{"formula": "Ni₂RuY₃", "sg": "P4/mmm", "xc": "MACE-MPA-0 (machine-learned potential)", "elastic constant C44 [GPa]": 31.97, "Poisson's ratio (Hill average)": 0.312, "longitudinal speed of sound in a polycrystal [km/s]": 4.484, "transverse speed of sound in a polycrystal [km/s]": 2.345, "elastic Debye temperature [K]": 289.0}
{"formula": "Al₂Ta₃", "sg": "P4/mbm", "xc": "EAM (force field)", "elastic constant C44 [GPa]": 61.11, "Poisson's ratio (Hill average)": 0.393, "longitudinal speed of sound in a polycrystal [km/s]": 4.377, "transverse speed of sound in a polycrystal [km/s]": 1.840, "elastic Debye temperature [K]": 238.6}
{"formula": "InAl4P5", "sg": "I-4", "xc": "PET-OMat-S (machine-learned potential)", "elastic constant C44 [GPa]": 56.50, "Poisson's ratio (Hill average)": 0.261, "Vickers hardness (empirical estimate) [GPa]": 6.599, "longitudinal speed of sound in a polycrystal [km/s]": 6.863, "transverse speed of sound in a polycrystal [km/s]": 3.901, "elastic Debye temperature [K]": 461.9}
{"formula": "Ga₂Ti₂Hf", "sg": "P4/mbm", "xc": "PET-OMAD-S (machine-learned potential)", "elastic constant C44 [GPa]": 89.09, "Poisson's ratio (Hill average)": 0.264}
{"formula": "CuCsO", "sg": "I4/mmm", "xc": "MACE-MPA-0 (machine-learned potential)", "elastic constant C44 [GPa]": 5.14, "Poisson's ratio (Hill average)": 0.341, "longitudinal speed of sound in a polycrystal [km/s]": 2.807, "transverse speed of sound in a polycrystal [km/s]": 1.379, "elastic Debye temperature [K]": 156.5}
{"formula": "Mn₂NbHf", "sg": "P4/mmm", "xc": "MACE-MPA-0 (machine-learned potential)", "elastic constant C44 [GPa]": 62.24, "Poisson's ratio (Hill average)": 0.312, "longitudinal speed of sound in a polycrystal [km/s]": 5.367, "transverse speed of sound in a polycrystal [km/s]": 2.807, "elastic Debye temperature [K]": 378.6}
{"formula": "AuHfN", "sg": "R-3m", "xc": "DFT (PBEsol)", "elastic constant C44 [GPa]": 60.65, "Poisson's ratio (Hill average)": 0.355, "longitudinal speed of sound in a polycrystal [km/s]": 3.990, "transverse speed of sound in a polycrystal [km/s]": 1.890, "elastic Debye temperature [K]": 251.6}
{"formula": "SnNb₈", "sg": "I4/mmm", "xc": "MACE-MPA-0 (machine-learned potential)", "elastic constant C44 [GPa]": 28.19, "Poisson's ratio (Hill average)": 0.401, "longitudinal speed of sound in a polycrystal [km/s]": 5.021, "transverse speed of sound in a polycrystal [km/s]": 2.042, "elastic Debye temperature [K]": 259.5}
{"formula": "ZnRh₃Nb₂", "sg": "P4/mmm", "xc": "SevenNet-l3i5 (machine-learned potential)", "elastic constant C44 [GPa]": 64.03, "Poisson's ratio (Hill average)": 0.383, "longitudinal speed of sound in a polycrystal [km/s]": 4.942, "transverse speed of sound in a polycrystal [km/s]": 2.150, "elastic Debye temperature [K]": 290.0}
{"formula": "SrGe2", "sg": "R-3m", "xc": "DFT (PBEsol)", "elastic constant C44 [GPa]": 39.53, "Poisson's ratio (Hill average)": 0.239, "longitudinal speed of sound in a polycrystal [km/s]": 4.314, "transverse speed of sound in a polycrystal [km/s]": 2.528, "elastic Debye temperature [K]": 284.0}
{"formula": "Al₂Rh₃Mo", "sg": "P4/mmm", "xc": "MACE-MPA-0 (machine-learned potential)", "elastic constant C44 [GPa]": 134.8, "Poisson's ratio (Hill average)": 0.277, "longitudinal speed of sound in a polycrystal [km/s]": 6.525, "transverse speed of sound in a polycrystal [km/s]": 3.625, "elastic Debye temperature [K]": 500.0}
{"formula": "Ga₂Ir₄SrGe₄", "sg": "I-42m", "xc": "DFT (PBEsol)", "elastic constant C44 [GPa]": 102.8, "Poisson's ratio (Hill average)": 0.263, "longitudinal speed of sound in a polycrystal [km/s]": 4.964, "transverse speed of sound in a polycrystal [km/s]": 2.816, "elastic Debye temperature [K]": 355.9}
{"formula": "AlFeMn", "sg": "P4/nmm", "xc": "MACE-MPA-0 (machine-learned potential)", "elastic constant C44 [GPa]": 120.0, "Poisson's ratio (Hill average)": 0.216, "longitudinal speed of sound in a polycrystal [km/s]": 6.063, "transverse speed of sound in a polycrystal [km/s]": 3.650, "elastic Debye temperature [K]": 524.6}
{"formula": "VLa₂AsO₈", "sg": "I-4m2", "xc": "PET-MAD-S 1.6 (machine-learned potential)", "elastic constant C44 [GPa]": 37.41, "highest zone-centre vibration of the computed cell [cm⁻¹]": 828.2, "Poisson's ratio (Hill average)": 0.355, "longitudinal speed of sound in a polycrystal [km/s]": 5.635, "transverse speed of sound in a polycrystal [km/s]": 2.672, "elastic Debye temperature [K]": 362.3}
{"formula": "Mg3Zn4Se7", "sg": "R3m", "xc": "PET-OMat-S (machine-learned potential)", "elastic constant C44 [GPa]": 16.92, "Poisson's ratio (Hill average)": 0.318}
{"formula": "Al₂RhW", "sg": "Cmmm", "xc": "PET-OMat-S (machine-learned potential)", "remark": "doubtful: it relaxed to a cell whose proportions differ from the given one's by over 8%", "elastic constant C44 [GPa]": 115.6, "Poisson's ratio (Hill average)": 0.342, "longitudinal speed of sound in a polycrystal [km/s]": 5.307, "transverse speed of sound in a polycrystal [km/s]": 2.598, "elastic Debye temperature [K]": 356.4}
{"formula": "Ir₃Sc₄", "sg": "R-3m", "xc": "PET-OMat-S (machine-learned potential)", "elastic constant C44 [GPa]": 55.87, "Poisson's ratio (Hill average)": 0.341, "longitudinal speed of sound in a polycrystal [km/s]": 4.447, "transverse speed of sound in a polycrystal [km/s]": 2.184, "elastic Debye temperature [K]": 274.1}
{"formula": "MnSrSi", "sg": "P4/nmm", "xc": "r2SCAN meta-GGA", "elastic constant C44 [GPa]": 16.90, "largest spin moment on one atom [μB]": 2.716}
{"formula": "CuCo₂Nb₂", "sg": "P4/mbm", "xc": "PET-OMat-S (machine-learned potential)", "elastic constant C44 [GPa]": 85.67, "highest zone-centre vibration of the computed cell [cm⁻¹]": 303.6, "Poisson's ratio (Hill average)": 0.358, "longitudinal speed of sound in a polycrystal [km/s]": 5.544, "transverse speed of sound in a polycrystal [km/s]": 2.605, "elastic Debye temperature [K]": 360.4}
{"formula": "ZnPtSrBa", "sg": "R3m", "xc": "SevenNet-0 (machine-learned potential)", "elastic constant C44 [GPa]": 1.21, "Poisson's ratio (Hill average)": 0.410, "longitudinal speed of sound in a polycrystal [km/s]": 1.967, "transverse speed of sound in a polycrystal [km/s]": 0.768, "elastic Debye temperature [K]": 78.07}
{"formula": "Ru2GeSn", "sg": "P4/mmm", "xc": "MACE-MPA-0 (machine-learned potential)", "elastic constant C44 [GPa]": 55.80, "Poisson's ratio (Hill average)": 0.351, "longitudinal speed of sound in a polycrystal [km/s]": 5.196, "transverse speed of sound in a polycrystal [km/s]": 2.492, "elastic Debye temperature [K]": 336.4}
{"formula": "Cr3Fe", "sg": "R-3m", "xc": "MACE-MPA-0 (machine-learned potential)", "elastic constant C44 [GPa]": 106.5, "Poisson's ratio (Hill average)": 0.263, "longitudinal speed of sound in a polycrystal [km/s]": 6.699, "transverse speed of sound in a polycrystal [km/s]": 3.798, "elastic Debye temperature [K]": 554.1}
{"formula": "Mg4Pd2Ag3", "sg": "P-3m1", "xc": "MACE-MPA-0 (machine-learned potential)", "elastic constant C44 [GPa]": 22.25, "Poisson's ratio (Hill average)": 0.359, "longitudinal speed of sound in a polycrystal [km/s]": 3.837, "transverse speed of sound in a polycrystal [km/s]": 1.798, "elastic Debye temperature [K]": 232.2}
{"formula": "Ni₂CoFe", "sg": "P-3m1", "xc": "MEAM (force field)", "elastic constant C44 [GPa]": 66.45, "Poisson's ratio (Hill average)": 0.321, "longitudinal speed of sound in a polycrystal [km/s]": 6.000, "transverse speed of sound in a polycrystal [km/s]": 3.079, "elastic Debye temperature [K]": 458.3}